Calculations on the (101) surface of Rb2PoCl6 (I4/m) (11.9 Å film) with HSE06 yield a calculated electronic band gap of 4.39 eV.

With HSE06, we obtain for the (110) surface of W4Mo3 (C2/m) (8.6 Å film) a calculated electronic band gap of 0.00 eV.